Calculated properties

compound; space group; method; result
tetragonal TiCoPt2; P4/mmm; r2SCAN; "real part of the dielectric function at 633 nm 6.4; imaginary permittivity ε″ at 633 nm 42"
monoclinic Ca2Ag2Ge; C2/c; r2SCAN; "imaginary dielectric function ε2 (interband only) at 3 eV 7.9; imaginary dielectric function ε2 (interband only) at 5 eV 4.5"
tetragonal FeNiRh4In2; P4/mmm; r2SCAN; "EFG tensor eigenvalue Vzz for Fe -0.50 ×10²¹ V/m²; EFG asymmetry parameter η at the Fe site 0.00; EFG tensor eigenvalue Vzz for Ni -7.10 ×10²¹ V/m²; EFG asymmetry parameter η at the Ni site 0.00; absolute value of eQV_zz/h at the nickel nucleus 27.8 MHz; position of the highest-frequency peak in the nickel NQR spectrum 13.9 MHz"
tetragonal Sc5Cu4Au; P4/mmm; r2SCAN; "real part of the dielectric function at 633 nm -3.2; imaginary permittivity ε″ at 633 nm 6.5"
monoclinic SrBiO2(NO3); Cm; r2SCAN shifted to the HSE06 gap; "static refractive index n(0) 1.89; ion-clamped dielectric constant 3.56; refractive index at 589 nm 1.94; long-wavelength birefringence 0.037; Δn(589 nm) 0.046; Abbe value 24"
Pr3Si2S8Br; C2/c; r2SCAN; "electron effective mass for density of states calculations 2.4 mₑ; effective conduction band density of states (300 K) 9.4e+19 per cm³; ΔE to next CB 0.00 eV; hole effective mass mh* 2.2 mₑ; m*_DOS,h 3.5 mₑ; effective density of states in the valence band at 300 K 1.6e+20 per cm³"
cubic Au3HfTe4; P-43m; r2SCAN+rVV10; "mean atoms-in-molecules (AIM) basin volume for Au 26.8 Å^3; mean atoms-in-molecules (AIM) basin volume for Hf 14.9 Å^3; mean atoms-in-molecules (AIM) basin volume for Te 34.3 Å^3"
orthorhombic HfZnGa; Imma; r2SCAN; "Hf 5d electron count per atom (filled states) 3.3; hafnium 5d band centre (filled states only, Fermi level at zero) -1.84 eV; Zn 3d electron count per atom (filled states) 9.9; zinc 3d band centre (filled states only, Fermi level at zero) -7.63 eV; Ga 4s electron count per atom (filled states) 1.1; gallium 4s band centre (filled states only, Fermi level at zero) -7.30 eV"
Pt(NH3)2(NO2)2; C2/m; r2SCAN+rVV10; formation enthalpy -0.44 eV/atom
trigonal PdCuSb2; P-3m1; r2SCAN; "EFG tensor eigenvalue Vzz for Pd -1.79 ×10²¹ V/m²; EFG asymmetry parameter η at the Pd site 0.00; absolute value of eQV_zz/h at the palladium nucleus 28.6 MHz; position of the highest-frequency peak in the palladium NQR spectrum 8.57 MHz; EFG tensor eigenvalue Vzz for Cu -3.72 ×10²¹ V/m²; EFG asymmetry parameter η at the Cu site 0.00"
NbFeRuPt; Pmmm; r2SCAN; "colour parameter L* 84; CIELAB a* (+ red, − green) -1; CIELAB b* 0.00; C* value in CIELAB color space 1"
ZnPo; P63mc; r2SCAN+rVV10; DOS at the Fermi level (SOC included) 0.003 per eV per atom